Task: estimate the r2SCAN meta-GGA result for a Zn atom (bonded to 4 O; 3.53 Å from the defect) at interstitial H (charge -1; as a hydroxyl; nearest metals Ga at 2.4 Å, In at 2.5 Å, In at 2.8 Å, In at 3.2 Å and Zn at 3.3 Å) in amorphous InGaZnO4 (cooled at 3 K/ps) (remark: such values missed their lab check; a learned potential made the glass; it may ionize in a larger cell; metals trap two of the electrons, and in HSE06 such forms are almost never as stable as charge +1; includes a lasting rearrangement of the glass).
Answer: ⁶⁷Zn quadrupolar coupling constant C_Q -18.6 MHz and quadrupole asymmetry parameter η 0.45